DFT results

Compound  Case  Method  Distance between Si and Ge at the transition state, the shorter of two bonds the reaction forms [Å]  TS bond distance Si-Ge, longer of the two bonds formed in the reaction [Å]  d(Si–Si) at the TS (bond cleaved) [Å]  Minimum possible magnitude of the imaginary frequency at the saddle point [cm^-1]
otherwise H-saturated Si(001)(2×1)  reaction Si3H8(g) → Si2H5* + SiH3* (dissociative adsorption) at neighbouring atoms of two dimers in one row (bare Ge and bare Ge), 2.36 nm² simulation cell  r2SCAN+rVV10  2.66  2.88  2.43  28
clean Ge(001)-2×1, strained by +1.5% in its plane  reaction Si2H6(g) → SiH3* + SiH3* (dissociative adsorption; the two halves go to facing atoms of two dimer rows) at whichever two nearby dimer atoms give the lowest path (bare Ge and bare Ge), 2.64 nm² cell  r2SCAN+rVV10  2.55  3.05  2.61  92